Simulation summary

| compound | symmetry | method | energy separation between the two highest valence bands [eV] |
|---|---|---|---|
| C2H8CdCl2N4S2 | Pmn21 | r²SCAN+rVV10 | 0.00 |
| BiSr2BaLi3Sb2 | Amm2 | r²SCAN+rVV10 | 0.00 |
| VZnAsO6 | P-31c | DFT (r2SCAN) | 0.08 |
| Y2SrTe4 | P2/m | r²SCAN+rVV10 | 0.00 |